Calculated properties

Within r²SCAN+rVV10, the etch step (*O)2SiCl2 + HCl(g) → (*O)SiCl3 + *OH (HCl breaking the Si-O back bond; once the site has reacted with 1 HCl) on amorphous SiO2 with 4.1 OH per nm² (at the Si that starts bonded to O at 1.60, O at 1.61, Cl at 2.03 and Cl at 2.04 Å, whose 1.61 Å bond breaks, 1.45 nm² cell) (remark: one patch of a glass that a learned potential made; one site of one small amorphous model; the surface is metastable, as it has a lower form) is found to have a Si-Cl distance at the transition state (a bond that the reaction forms) of 2.64 Å, a O-H distance at the transition state (a bond that the reaction forms) of 1.11 Å, a chlorine–hydrogen separation in the transition state for the bond that breaks of 1.67 Å, a silicon–oxygen separation in the transition state for the bond that breaks of 1.76 Å and a TS imag. freq. (lower limit) of 270 1/cm.
The etch step (*Ge)2(*GeH)SiH + HCl(g) → (*Ge)2SiHCl + *GeH2 (HCl breaking the Si-Ge dimer bond; Ge in place of three of the site's Si neighbours) on mono-H-terminated Si(100)-(2×1) (one H bonded to each dimer atom) (surface unit cell of 1.18 nm²) was studied in r²SCAN+rVV10, where its silicon-chlorine distance in the transition-state geometry, for the bond that forms equals 3.09 Å, its germanium-hydrogen distance in the transition-state geometry, for the bond that forms equals 1.80 Å, its interatomic Cl-H distance in the activated complex (bond cleaved by the reaction) equals 1.93 Å, its interatomic Si-Ge distance in the activated complex (bond cleaved by the reaction) equals 2.97 Å and its lower-bound estimate of the imaginary harmonic frequency at the transition state equals 609 1/cm.